DFT results

crystal & space group & theory & area-weighted mean surface energy from the Wulff construction [J/m2] & fraction of the Wulff shape covered by the predominant {hkl} family [%] & Wulff shape flatness & elongation of the Wulff shape & formation energy E_f of 5 nm NPs [eV per atom] \\
\hline
Rb2NiTeO6 & P-3m1 & r2SCAN+U & 0.31 & 84 & 1 & 4.9 & -1.280 \\